DFT results

1. CaSc2O4 (No. 62): HSE06 maximum directional lattice thermal conductivity κ_lat at T = 300 K with the HSE06 hybrid functional 11.07 W/m-K
2. La3AlO6 (Cmc21): HSE06 maximum directional lattice thermal conductivity κ_lat at T = 300 K with the HSE06 hybrid functional 3.77 W/m-K
3. LuAlO3 (Pnma): HSE06 maximum directional lattice thermal conductivity κ_lat at T = 300 K with the HSE06 hybrid functional 11.06 W/m-K
4. YInO3 (P63cm): HSE06 maximum directional lattice thermal conductivity κ_lat at T = 300 K with the HSE06 hybrid functional 12.17 W/m-K
5. Ca2Sn3O8 (No. 12): HSE06 maximum directional lattice thermal conductivity κ_lat at T = 300 K with the HSE06 hybrid functional 12.60 W/m-K
6. Y2ZrO5 (No. 62): HSE06 maximum directional lattice thermal conductivity κ_lat at T = 300 K with the HSE06 hybrid functional 7.30 W/m-K
7. ZnTe (F-43m): HSE06 maximum directional lattice thermal conductivity κ_lat at T = 300 K with the HSE06 hybrid functional 17.35 W/m-K